First-principles data

Task: estimate the HISS result for interstitial O near the interface of amorphous La2O3 on amorphous SiO2 (1.8 Å into the amorphous La2O3 from interface 1, bonded to 4 La at charge +2, bonded to 4 La at charge -2) (remark: one site in one model; includes a wider rearrangement of the stack; the defect moves or rebonds away from this site; not converged with the cell's size; the same calculation in HSE06 missed its lab check).
Answer: transition level above valence band of amorphous La2O3 (0/-2) 2.27 eV